DFT results

Within DFT-r2SCAN, Cs₂BaNpO₆ (Fm3̄m) is found to have a saturation magnetic polarisation J_s of 0.059 T and a Fermi-level spin polarization of -98 %.